Simulation summary

We ran r2SCAN+rVV10 on a surface Ir atom (bonded to 9 Ir, and to Ni of the adsorbate; level with the adsorbate-free surface's top heavy atom) beside the adsorbed product of the step Ni(CO)4 → Ni(CO)3* + CO* on uncovered (111) face of iridium (0.98 nm⁻² coverage) (remark: the product may have lower forms) and found that its shortest Ir–Ir bond is 2.66 Å, its longest Ir-Ir bond distance is 2.79 Å and its Ir–Ni bond length to the adsorbate is 2.48 Å.